DFT results

vdW-DF-C09 predicts that SrCaSCl₂ (space group P2/m, monoclinic) has a bulk modulus of 29 GPa.
LDA gives the MgBi₂(001) surface (space group C2/m, monoclinic) (t_film = 8.6 Å) a work function Φ of 4.58 eV.
r²SCAN predicts that a neutral selenium monovacancy (VSe) in Pd₃NiSe₄ (space group P4₂/m, tetragonal) (32-atom simulation cell, with respect to the elemental phases) has a ΔEf of 3.14 eV.
r2SCAN+SOC gives the BaPdGa(001) surface (space group P2₁3, cubic) (t_film = 10.2 Å) a density of states within about 0.2 eV of the Fermi energy of 0.495 states/eV per atom.